Computed values

r2SCAN with HSE06 band edges predicts that LuB2 on β-Ga2O3(001) (remark: this method failed its lab check) has an electron barrier height of -0.04 eV and a hole barrier height of 4.23 eV.
r2SCAN+rVV10 with HSE06 band edges gives In(101) on YPO4(100) (zircon structure) an electron barrier height of 3.04 eV.
r2SCAN+rVV10 with HSE06 band edges predicts that Fm-3m Pd(111) on Pnma K2SO4(100) (remark: this method failed a lab check: a barrier's change between two metals on one substrate) has an electron barrier height of 4.15 eV and a hole barrier height of 3.43 eV.
r2SCAN with HSE06 band edges predicts that RhBi on CdS(000-1) (remark: this method failed its lab check) has an electron barrier height of -0.04 eV and a hole barrier height of 2.20 eV.
r2SCAN with HSE06 band edges gives VPt2 on 4H-SiC(000-1) (remark: this method failed its lab check) an electron barrier height of 0.93 eV and a hole barrier height of 2.20 eV.
r2SCAN with HSE06 band edges gives Cu on top of Ga$_{2}$AsP(110) (remark: this method failed a lab check: a barrier's change between two contacts on one III–V crystal; this method failed a lab check: a barrier's change between two nitrides or other such compounds on Si or Ge) an electron barrier height of 1.00 eV and a hole barrier height of 0.81 eV.
r2SCAN+rVV10 with HSE06 band edges predicts that the Tm(0001) [P6$_{3}$/mmc]/SrSi$_{6}$N$_{8}$(010) [Imm2] interface (remark: this method failed a lab check: a barrier's change between two metals on one substrate; 4f levels left out) has an electron barrier height of 2.01 eV and a hole barrier height of 2.44 eV.
r2SCAN+rVV10 with HSE06 band edges predicts that CoSi$_{2}$(111)/ML phosphorene (remark: the sheet didn't stay whole; this method failed a lab check: a barrier's change between two contacts, against spectra) has an electron barrier height of 0.561 eV and a hole barrier height of 0.956 eV.
r2SCAN+rVV10 with HSE06 band edges gives monolayer WSSe (S side down) on Nb(110) (remark: this method failed a lab check: a barrier's change between two contacts, against spectra) an electron barrier height of 0.605 eV and a hole barrier height of 1.325 eV.
HSE06 hybrid DFT predicts that interfacial Sn occupying the Ga site at the Pd(001)/GaAs(001) contact (1.56×10¹⁴ per cm²) (remark: a lone dopant may differ; an idealized interface; the same calculation in r2SCAN failed its lab check on Si and Ge) has a barrier height for electrons (Φ$_{B}$,n) of 0.80 eV and a p-type SBH of 0.55 eV.
r2SCAN with HSE06 band edges predicts that PtIn$_{2}$ on top of SiGe(001) (remark: this method failed its lab check) has an electron barrier height of 0.83 eV and a hole barrier height of 0.21 eV.
r2SCAN with hybrid band edges gives the a-Hf$_{0.9}$Al$_{0.1}$O$_{1.95}$/InAlAs$_{2}$ heterojunction (remark: a learned potential made the glass; this method failed its lab check) a conduction band discontinuity ΔE$_{c}$ (positive if higher in the insulator) of 1.857 eV and a valence band discontinuity ΔE$_{v}$ (positive if higher in the semiconductor) of 2.849 eV.
r2SCAN with HSE06 band edges predicts that MgRh on top of GaN(0001) (remark: this method failed its lab check) has an electron barrier height of 1.27 eV and a hole barrier height of 1.88 eV.
r2SCAN with HSE06 band edges predicts that LaNi$_{3}$ on top of α-Ga$_{2}$O$_{3}$(0001) (remark: this method failed its lab check) has an electron barrier height of 0.39 eV and a hole barrier height of 4.23 eV.
r2SCAN with HSE06 band edges gives Zr$_{2}$Si on top of GaN(10$\bar{1}$0) (remark: this method failed its lab check) an electron barrier height of 0.81 eV and a hole barrier height of 2.34 eV.
r2SCAN with HSE06 band edges gives HfOs on top of 4H-SiC(000$\bar{1}$) (remark: this method failed its lab check) an electron barrier height of 1.77 eV and a hole barrier height of 1.37 eV.
r2SCAN+rVV10 with HSE06 band edges gives the CrB(111) [Cmcm]/Mg$_{2}$V$_{2}$O$_{7}$(001) [P$\bar{1}$] interface (remark: this method failed a lab check: a barrier's change between two metals on one substrate) an electron barrier height of 0.55 eV and a hole barrier height of 3.67 eV.
r2SCAN with HSE06 band edges gives ZrC on top of F-terminated diamond(111) (remark: this method failed its lab check) an electron barrier height of 1.87 eV and a hole barrier height of 3.42 eV.
r2SCAN+rVV10 with HSE06 band edges predicts that the ZrIr$_{3}$(110) [Pm$\bar{3}$m]/SiO$_{2}$(100) [P4$_{1}$2$_{1}$2] interface (remark: this method failed a lab check: a barrier's change between two metals on one substrate) has an electron barrier height of 3.92 eV and a hole barrier height of 3.64 eV.
r2SCAN+rVV10 with HSE06 band edges predicts that I4/mcm CuAl2(110) on Pnma BaCu2Se2(001) (remark: this method failed a lab check: a barrier's change between two metals on one substrate) has an electron barrier height of 1.19 eV and a hole barrier height of 0.50 eV.
r2SCAN+rVV10 with HSE06 band edges predicts that Ir(001) on cuprite-type Cu$_{2}$O(111) has an electron barrier height of 1.19 eV.
r2SCAN with HSE06 band edges gives Ho on top of AlGaN$_{2}$(0001) (remark: this method failed its lab check; 4f levels left out) an electron barrier height of 1.18 eV and a hole barrier height of 3.00 eV.
r2SCAN meta-GGA predicts that In_Ga at the NiAl(001)/GaAs(001) interface (1.56×10¹⁴ per cm²) (remark: an idealized interface; this method failed its lab check on Si and Ge) has a barrier height for electrons (Φ$_{B}$,n) of 0.46 eV and a p-type SBH of 0.50 eV.
r2SCAN+rVV10 with HSE06 band edges predicts that the Ti$_{5}$Si$_{4}$(001) [P4$_{1}$2$_{1}$2]/OsAl$_{2}$(001) [I4/mmm] interface (remark: this method failed a lab check: a barrier's change between two metals on one substrate) has an electron barrier height of 0.60 eV and a hole barrier height of 0.43 eV.